Calculated properties

Formula, Space group, System, Theory, Remark, Result
Ga11La6O28Ta, C2, (100) slab, DFT-r2SCAN, -, surface energy 1.43 J/m2
La2ZnO4, Pnma, interstitial Br, DFT-r2SCAN, with the framework broken, binding energy of one added Br atom -0.88 eV
Bi2OSe2, P4/nmm, -, DFT-HSE06, -, computed least direct gap 1.16 eV
BiO4Ta, Pnna, -, DFT-HSE06, -, net magnetic moment 0.00 μB/atom
Mo2O11V2, Pnma, -, r²SCAN+U, -, bulk modulus 41 GPa
As2CdO6, P-31m, -, DFT-HSE06, -, computed band gap 4.20 eV
NbNiO4, C2/m, -, DFT-r2SCAN, the magnetic order is undecided, largest atomic moment 0.95 μB; magnetisation 0.16 T; size of the spin polarisation at Fermi level 100 %; lead of parallel spins over the best other order 3 meV per magnetic atom
FeMnZr, Amm2, (302) slab, DFT-r2SCAN, -, surface energy 2.17 J/m2
NiSrZn, C2/m, -, DFT-r2SCAN, -, density 5.45 g/cm³; energy above competing phases 51 meV/atom; cohesive energy 2.78 eV/atom; states at Fermi level 0.61 per eV per atom
Ba3Sn2, P43212, (100) surface, r²SCAN+rVV10, -, surface energy 0.71 J/m2
ordered Cd0.5Zn0.5Te0.75Se0.25, C2, C_i, r²SCAN+rVV10, with the framework broken, binding energy of one added C atom -4.81 eV
antifluorite Na2S, -, -, r²SCAN+rVV10, -, shear modulus 20 GPa; Young's modulus 49 GPa